Task: estimate the LDA on r2SCAN+rVV10 geometries result for Si substituting for Hf at the 180° domain wall on (010) in ferroelectric orthorhombic (Pca2_1) Hf$_{0.5}$Zr$_{0.5}$O$_2$ (with the tetragonal pattern reversed and the polar layers in register, which is locally Pbca, cations ordered in planes that alternate along c, at +1% biaxial strain across the polar axis, charge 0, defect at (0, 0, 0) of the non-polar parent's cell, one defect per 53 Å² of wall, wall moving with oxygen crossing the cation plane) (remark: not checked against measurements; a lower path may be missing).
Answer: barrier to the wall stepping through the defect in the more favourable direction 0.710 eV, migration barrier for the domain-wall step through the defect, harder direction 1.169 eV, highest overall energy barrier for domain-wall motion past the defect in the easier direction 1.337 eV and overall activation energy for the domain wall to cross the defect, harder direction 1.338 eV

Task: estimate the HSE06 on r2SCAN+rVV10 geometries result for tetragonal PbTiO$_3$ with Fe replacing Ti at the 180° domain wall on (110) (with a and b clamped to SrTiO3, charge -1, defect at (0.5, 0.5, 0.5) of the non-polar parent's cell, one defect per 91 Å² of wall) (remark: not checked against measurements; uncorrected for its images' field, which can attract the wall; may not be converged with the cell's length).
Answer: barrier to the wall stepping through the defect in the more favourable direction 0.186 eV, migration barrier for the domain-wall step through the defect, harder direction 0.187 eV, highest overall energy barrier for domain-wall motion past the defect in the easier direction 0.466 eV and overall activation energy for the domain wall to cross the defect, harder direction 0.467 eV

Q: What does LDA on r2SCAN+rVV10 geometries give for V_O at the 180° (010) DW in polar o-phase HfO$_2$ (Pca2_1) (with the tetragonal pattern reversed and the polar layers in register, which is locally Pbca, at -2% biaxial strain across the polar axis, charge 0, defect at (0.25, 0.75, 0.25) of the non-polar parent's cell, 3-fold O site, one defect per 52 Å² of wall, wall moving with oxygen crossing the cation plane) (remark: not checked against measurements)?
A: The barrier to the wall stepping through the defect in the more favourable direction is 0.636 eV, the migration barrier for the domain-wall step through the defect, harder direction is 0.718 eV, the highest overall energy barrier for domain-wall motion past the defect in the easier direction is 0.842 eV, the overall activation energy for the domain wall to cross the defect, harder direction is 0.861 eV and the intrinsic domain-wall motion barrier (no defect) for the same wall area is 0.775 eV.

Task: estimate the PBEsol on r2SCAN+rVV10 geometries result for Gd substituting for Zr at the 180° domain wall on (100) in ferroelectric orthorhombic (Pca2_1) ZrO$_2$ (with the tetragonal pattern kept and the polar layers in register, charge -1, defect at (0, 0, 0) of the non-polar parent's cell, one defect per 51 Å² of wall, wall moving with oxygen staying in its cation tetrahedron) (remark: not checked against measurements; the fixed cell favours places midway through a step; depends on the cell's width; uncorrected for its images' field, which can attract the wall).
Answer: barrier to the wall stepping through the defect in the more favourable direction 0.013 eV, migration barrier for the domain-wall step through the defect, harder direction 0.017 eV, highest overall energy barrier for domain-wall motion past the defect in the easier direction 0.271 eV and overall activation energy for the domain wall to cross the defect, harder direction 0.275 eV